Calculated properties

Compound  Case  Method  Remark  Shortest Al–Ru bond [angstrom]  Length of the longest aluminum–ruthenium bond [angstrom]  Shortest Al-Al bond distance [angstrom]  Longest Al-Al bond distance [angstrom]  Length of the shortest aluminum–carbon bond to the adsorbate [angstrom]  Longest Al–C bond length to the adsorbate [angstrom]
bare RuAl(110)  surface Al atom (bonded to 6 Ru and 3 Al, and to 2 C and W of the adsorbate; 0.1 Å below the adsorbate-free surface's top heavy atom) beside intact adsorbed W(CO)6, coverage 1.00 per nm²  r²SCAN+rVV10  at best metastable, as a reacted form is lower  2.47  2.64  2.89  2.92  2.28  2.35